Simulation summary

When Zr3VTe8 (zirconium vanadium telluride) (space group R-3m, no. 166) is calculated with rVV10, the unit-cell edge length a is 7.874 Å and the unit-cell edge length c is 20.88 Å.

We ran DFT-PBEsol on the (100) surface of LaCuZnGa2 (space group I-4m2) (4.3 Å film) and found that its surface formation energy is 1.3 J/m2.

We ran DFT (r2SCAN) on a (110) slab of calcium triphosphide (CaP3) (space group C2/m, no. 12) (thickness t = 10.6 Å) and found that its mean nearest-neighbour distance is 2.354 Å, its extent of the slab's atomic coordinates along the surface normal is 9.524 Å and its shortest interatomic contact is 2.123 Å.

We ran HISS+SOC on the (110) surface of Rb3CoH6 (space group Fm-3m) (11.9 Å film) and found that its electron affinity (EA) is 1.2 eV.

We ran GAM on MnPt3O8 (manganese platinum oxide) (space group R-3m, no. 166) (remark: not the ground state) and found that its net spin moment is 0.2 μB per atom.

We ran TASK on a (001) slab of sodium monophosphide (NaP) (space group P2_12_12_1, no. 19) (thickness t = 10.0 Å) (remark: doubtful: the result may have an error that comes from the set-up or the analysis) and found that its theoretical bandgap energy is 2.0 eV.

We ran DFT (LDA) on AsAuO4 (space group I-4, no. 82) and found that its average ε∞ is 4.959, its isotropically averaged refractive index n(λ → ∞) is 2.227 and its birefringence (ne − no) is -0.547.

When BaSc2As2 (barium scandium arsenide) (space group I4/mmm, no. 139) is calculated with vdW-DF3-opt1, the electronic density of states near the Fermi level (within about 0.2 eV) is 0.999 states/eV per atom.

We ran DFT-PBEsol on bismuth replacing sulfur (BiS) (site 3 of 3) in S3Te2Zn5 (space group R3m, no. 160) (1 in every 12 substituted) and found that its substitution energy E_sub is 2.8 eV.

When Mg4ZrTi3O12 (magnesium zirconium titanium oxide) (space group P-1, no. 2) is calculated with DFT (LDA) (remark: doubtful: it includes the strain energy of another functional's geometry), the formation enthalpy is -3.3 eV atom⁻¹.

We ran DFT (LDA) on Y3Fe2Ge7 (yttrium iron germanide) (space group P2/m, no. 10) and found that its electronic density of states near the Fermi level (within about 0.4 eV) is 0.580 states/eV per atom.

We ran PET-MAD-S 1.6 (machine-learned potential) on the Ca-Rh-Al compound CaRh2Al2 (space group P4/nmm, no. 129) and found that its formation enthalpy is -0.8 eV atom⁻¹.

When the La-Pd-Ga-Al compound LaPdGaAl (space group R3m, no. 160) is calculated with DFT (r2SCAN), the unit-cell edge length a is 4.271 Å and the unit-cell edge length c is 16.53 Å.

When Br3INa(100) (space group P-1, no. 2) (thickness t = 11.1 Å) is calculated with DFT-PBEsol, the mean nearest-neighbour distance is 2.701 Å, the extent of the slab's atomic coordinates along the surface normal is 11.75 Å and the shortest interatomic contact is 2.569 Å.

We ran hybrid DFT (HSE06) on a (11-20) film of BaMoF6 (about 11 Å thick (on the ordered crystal's own axes), with H for the outermost F) and found that its electron affinity (EA) is 5.3 eV.

We ran DFT (r2SCAN) on CaRb2S2Se2Zn2 (space group Cm, no. 8) and found that its incompressibility is 30 GPa.